* amorphous SiO2 with 4.1 OH per nm², tetrakis(dimethylamido)hafnium adsorbed on a full inhibitor layer of 1,3-diisopropylimidazol-2-ylidene (bound by IiPr + H* → C9H17N2*; 0.7 per nm²), 1.45 nm² cell: HSE06-D3(BJ)//r2SCAN+rVV10 (remark: not checked against measurements; includes a rearrangement of the surface; one patch of a glass that a learned potential made; the slab has a lower form) molecular adsorption energy (negative if bound) -1.40 eV